ωB97X-D3(BJ) predicts that the gas-phase ligand exchange MoO2Cl2 + Al(N(CH3)2)3 → MoO2(N(CH3)2)Cl + Al(N(CH3)2)2Cl has a reacting Mo-Cl bond length in reactant 1 of 2.24 Å, a Mayer bond order (MBO) of the reactive Mo–Cl bond in the first reactant of 1.00, a q_Hirshfeld(Mo) in the first reactant of 0.89 e, a reacting Al-N bond distance in reactant 2 of 1.78 Å, a Mayer bond order of the second reactant's reacting aluminum–nitrogen bond of 1.11 and an Al Hirshfeld charge (reactant 2) of 0.58 e.
r²SCAN with semicore states gives an O atom (bonded to 2 In and 1 Ga at 1.84 to 2.13 Å) in InGaZnO4 (amorphous, low density, 4.75 g/cm³) (pristine, quenched model 4) (remark: such values missed their lab check; a learned potential made the glass) a ¹⁷O NMR quadrupolar coupling parameter C_Q of 4.51 MHz.
harmonic transition-state theory on r²SCAN+rVV10//rev-vdW-DF2 gives the conversion of adsorbed Mo(NH2)Br2 to adsorbed Mo(HBr)(NH)Br on Mo/N-terminated β-Mo2N(001) (remark: the same calculation in rev-vdW-DF2 missed its lab check on barriers; the program warned about an electronic state; only an estimate, as no saddle converged) a common logarithm of the rate constant of the back reaction in s⁻¹ at 300 °C of 9.3.
ωB97X-D3(BJ) predicts that gaseous SnCl3(OMe) (name: trichloro(methoxo)tin) has a minimum Sn–Cl distance between central atom and ligand of 2.271 Å, a center-to-ligand d_max(Sn–Cl) of 2.285 Å, a Sn–O distance of 1.924 Å, a narrowest Cl–Sn–Cl angle of 108 deg, a maximum bond angle θ(Cl-Sn-Cl) of 111 deg and a smallest angle subtended at tin by its chlorine and oxygen neighbours of 108 deg.
DFT-PBEsol predicts that tin at the Σ13 (431)[-111] symmetric tilt boundary of body-centered cubic Mo (area per solute atom of 1.01 nm²) (remark: the same calculation in r2SCAN missed its lab check) has a minimum segregation energy over all sites, relative to a substitutional site in bulk Mo (negative if bound) of -0.75 eV.
HSE06 on r²SCAN geometries gives an O atom (of a hydroxyl; neighbours Zn at 2.00 Å (which has 4 O), Ga at 2.01 Å (6 O), In at 2.31 Å (6 O); H at 0.975 Å; 0.98 Å from the defect) at interstitial H (charge -1; as a hydroxyl; nearest metals Ga at 2.4 Å, In at 2.4 Å, Zn at 2.5 Å, Zn at 2.7 Å and In at 3.1 Å) in amorphous In-Ga-Zn-O (In:Ga:Zn = 2:2:1) (remark: such values missed their lab check; a learned potential made the glass; metals trap two of the electrons, and in HSE06 such forms are almost never as stable as charge +1; includes a lasting rearrangement of the glass) a ¹⁷O NMR quadrupolar coupling parameter C_Q of -5.33 MHz and a ηQ of 0.34.
HISS predicts that the indium–vacancy complex (In_Hf–v_O) in monoclinic hafnia (O site type: 3 × Hf at mean 2.08 Å, spin polarization 0 μB at q = +1 and 1 μB at q = 0) (remark: one charge is never the lowest (negative U); the host also self-traps holes; such barriers missed their lab check, and real ones can be far lower) has a classical barrier for hole capture at charge state 0 (configuration-coordinate diagram) of 1.76 eV and a Marcus barrier for hole capture in charge state 0 of 1.47 eV.
harmonic transition-state theory on optB88-vdW//rev-vdW-DF2 gives the decomposition of the SiO adsorbate to O and Si adatoms on mixed Al/Sc-terminated Al3Sc(111) (remark: the same calculation in rev-vdW-DF2 missed its lab check on barriers) a log10 of the rate constant of the forward reaction in s⁻¹ at 200 °C of 11.4, a log10 of the rate constant of the forward reaction in s⁻¹ at 300 °C of 11.6, a log10 of the rate constant of the forward reaction in s⁻¹ at 400 °C of 11.7, a log10 of the reverse rate constant in s⁻¹ at 300 °C, per site at unit coverages of 0.8 and a log₁₀ of the surface reaction probability per collision from the gas phase at 300 °C of 0.0.
RPBE on r²SCAN geometries gives Au on Ti's site in amorphous TiN (mean over sites) (remark: not checked against measurements; a learned potential made the glass; some hops differ from the host atom's; other atoms move most in some hops; some hops don't start from their lowest state; sites were chosen for an easy hop of the host's atom) an Ea(vacancy hop) − Ea(Ti self-hop), from barrier difference minus vacancy binding of -0.95 eV.
r²SCAN-D4//ωB97X-D3(BJ) gives the gas-phase dissociation SnH2(OMe) → SnH2 + OCH3 (remark: not checked against measurements) a BDE at 0 K of 2.19 eV.
DD-r²SCAN predicts that an interstitial scandium atom in diamond cubic silicon (net magnetization 0 μB (q = +3), 1 μB (q = +2)) (remark: such values missed their lab check) has a Franck–Condon relaxation energy in charge state +3 after a vertical transition from charge state +2 of 0.06 eV, a dimensionless Huang–Rhys coupling constant S for the defect relaxing in charge state +3 from its charge +2 geometry of 2.0, an effective vibrational quantum ħΩ at charge +3 along the generalized coordinate Q between charge states +3 and +2 of 30 meV, a Franck–Condon relaxation energy in charge state +2 after a vertical transition from charge state +3 of 0.06 eV, a dimensionless Huang–Rhys coupling constant S for the defect relaxing in charge state +2 from its charge +3 geometry of 1.9 and an effective vibrational quantum ħΩ at charge +2 along the generalized coordinate Q between charge states +3 and +2 of 30 meV.
r²SCAN-D4/SMD//B3LYP-D4 gives the aqueous reaction H2O2 + H10Si5 (SMILES [SiH2]1[SiH2][SiH2][SiH2][SiH2]1) → H2O + H10OSi5 (SMILES O1[SiH2][SiH2][SiH2][SiH2][SiH2]1) (solutes in molecular (undissociated) form, 1 M in pure water, implicit solvation only) (remark: checked against only a few measurements) a ΔG_rxn at 25 °C of -475.5 kJ/mol.